MoI₄ adsorbed on CH₃-precovered Mo(110) with 7.1 CH₃ per nm², 1.12 nm² cell by rev-vdW-DF2 (remark: this method missed its lab check on clean surfaces; the layer rearranges into a higher form than its reference, and a lower one may exist; an adsorbed state may be short-lived) -> adsorption energy, with more negative values meaning stronger binding -1.26 eV
CH₃CH₂OH adsorbed on CH₂CHCHCH₂-precovered Ru(0001) with 2.0 CH₂CHCHCH₂ per nm², 1.02 nm² cell by optB88-vdW//rev-vdW-DF2 (remark: the same calculation in rev-vdW-DF2 missed its lab check on clean surfaces) -> adsorption energy, with more negative values meaning stronger binding -0.73 eV